Computed values

Q: What does r²SCAN+U+rVV10 give for Cs2VO(SO4)2 (space group Cc)?
A: The bulk modulus B0 is 41 GPa.

Q: What does DFT (PBEsol) give for TiGe (space group Pnma)?
A: The bulk modulus B0 is 139 GPa.

Task: estimate the DFT (r2SCAN) result for the Be9BO9N (11-2) surface (space group Cm) (remark: may be polar).
Answer: surface energy σ 1.69 J/m²

Q: What does r²SCAN+rVV10 give for the aluminum zirconium molybdenum sulfide AlZrMoS5 (space group P1)?
A: The formation energy per atom is -1.25 eV atom⁻¹.

Task: estimate the DFT (r2SCAN) result for intermetallic Sc3Au (space group Pnma).
Answer: volume 22.0 Å^3/atom

Task: estimate the DFT (r2SCAN) result for Nb7C2 (space group C2/m).
Answer: formation energy per atom -0.33 eV atom⁻¹

Q: What does DFT (r2SCAN) give for Be15SiB2C6 (space group Pmmn)?
A: The net magnetic moment μ is 0.00 Bohr magnetons per atom.

Q: What does r²SCAN+U give for the copper cadmium oxide CuCd4O5 (space group C2/m)?
A: The volume is 14.3 Å^3/atom.

Q: What does r²SCAN+U give for SrTi4V3O12 (space group C2/m)?
A: The net magnetization μ₀M with unconstrained spin directions is 0.02 T and the resultant moment per magnetic site with spin orientations relaxed is 0.12 μ_B.

Q: What does r²SCAN+U give for KBaLaTi2ReO9 (space group P3m1)?
A: The bulk modulus B0 is 191 GPa.

Task: estimate the DFT (r2SCAN) result for magnesium imide (space group P-3m1) (no spin).
Answer: computed energy band gap 2.41 eV

Q: What does DFT (r2SCAN) give for GeBO2 (space group C2)?
A: The net magnetic moment μ is 0.00 Bohr magnetons per atom.

Q: What does DFT (r2SCAN) give for intermetallic LaGaAl (space group P63/mmc)?
A: The computed energy band gap is 0.00 eV.

Task: estimate the HSE06+D3 result for MnRuO3(SO4) (space group P-1).
Answer: volume 13.9 Å^3/atom

Q: What does r²SCAN+rVV10 give for LaYSiS5 (space group Pmc21)?
A: The volume is 20.0 Å^3/atom.

Q: What does r²SCAN+U give for Cu2Mg3O5 (space group C2/m)?
A: The bulk modulus B0 is 144 GPa.

Task: estimate the r²SCAN+rVV10 result for Ga2SiTe5 (space group P-3m1).
Answer: formation energy per atom -0.07 eV atom⁻¹

Q: What does DFT (r2SCAN) give for the lanthanum copper oxide LaCu3O6 (space group Imma)?
A: The formation energy per atom is -1.35 eV atom⁻¹.

Q: What does r²SCAN+rVV10 give for the sodium copper telluride NaCu3Te2 (space group R3m)?
A: The volume is 21.1 Å^3/atom.

Task: estimate the DFT (r2SCAN) result for the barium bismuth niobium oxide Ba2BiNbO6 (space group Fm-3m).
Answer: modulus of rigidity (G) 60 GPa and modulus of elasticity in tension 156 GPa

Task: estimate the DFT (r2SCAN) result for Ca4P2Te (space group I-42d).
Answer: bulk modulus B0 46 GPa

In the lab, TiO2 (anatase, I41/amd) shows a smallest direct gap of 3.5 eV.
Q: What does DFT (r2SCAN) give for titanium dioxide-B (no spin)?
A: The computed smallest direct gap is 3.39 eV.

Q: What does DFT (r2SCAN) give for the (111) surface of Zr4IrSi4 (space group C2/m)?
A: The surface energy σ is 2.17 J/m².

Q: What does r²SCAN+U give for CaMnAl2O6 (space group C2/m)?
A: The net magnetic moment μ is 0.00 Bohr magnetons per atom.